Crystal & System & Method & Remark & Result \\
\hline
amorphous HfO2 with 6.7 OH per nm² & reaction Si3H8 → SiH(SiH3)2* + H*, 1.19 nm² cell & ωB97M-V//r2SCAN+rVV10 & r2SCAN+rVV10 missed its lab check on barriers; one patch of a glass that a learned potential made & activation barrier (from the adsorbed state) 1.22 eV; transition-state energy (relative to the separated reactants) 0.33 eV \\
non-crystalline SiO2 with 4.1 surface OH groups per square nanometer & reaction O-H* + Ru(EtCp)2 → O-Ru(EtCp)* + EtCpH (Ru(EtCp)2 = bis(ethylcyclopentadienyl)ruthenium) at a full inhibitor layer of trimethoxy(propyl)silane (bound by Si(nPr)(OMe)3 + H* → SiC5H13O2* + CH4O; 2.8 per nm²), less one molecule per cell,, 1.45 nm² supercell, gas pressure 10 Pa & transition-state theory on optB88-vdW//r2SCAN+rVV10 & not checked against measurements; one patch of a glass that a learned potential made; the slab has a lower form; with estimated vibrations & log10 of the net rate per site in s⁻¹, ignoring competing reactions (150 °C) -17.3; log10 of the net rate per site in s⁻¹, ignoring competing reactions (250 °C) -14.5 \\
bare W(110) & (cyclopentadienyl)tris(dimethylamido)hafnium adsorbed on a full inhibitor layer of butanethiol (bound by BuSH → C4H9S* + ½ H2; 6.1 per nm²), 1.48 nm² cell & r2SCAN+rVV10 & not checked against measurements & molecular adsorption energy (negative if bound) -0.54 eV \\
TiN (100), bare & reaction [C6H13S]* + Mo(CO)6 → [C6H13S]Mo(CO)5* + CO at a full inhibitor layer of hexanethiol (bound by HexSH → C6H13S* + ½ H2; 5.6 per nm²), less one molecule per cell,, 1.78 nm² supercell, gas pressure 10 Pa & transition-state theory on r2SCAN+rVV10 & not checked against measurements; a higher saddle may lie on the way; from a constrained structure, not a true saddle; other bonds change too; with estimated vibrations & log10 of the reverse rate constant in s⁻¹ (250 °C) 8.9 \\